According to DFT (r2SCAN), SnPb2SrTe4 (P4/mmm, #123) (+0.75% shear deformation between [110] and [001]) has a ⟨dNN⟩ of 3.238 angstrom, a shortest Sn nearest-neighbour distance of 3.205 angstrom and a maximum distance from Sn to its first-shell neighbors of 3.268 angstrom.

According to DFT (r2SCAN), FeMn5 (Cm, #8) (+1.6% biaxial strain in (100), no Poisson relaxation) has a ⟨dNN⟩ of 2.411 angstrom, a shortest Mn nearest-neighbour distance of 2.390 angstrom and a maximum distance from Mn to its first-shell neighbors of 2.504 angstrom.